Q: What does LAK give for GeSb2Te4 (I-4m2)?
A: The volume per atom is 34.0 Å3/atom.

Q: What does rev-vdW-DF2 give for Ga3B3N4Sb2 (P3m1)?
A: The E_f is 0.37 eV atom⁻¹.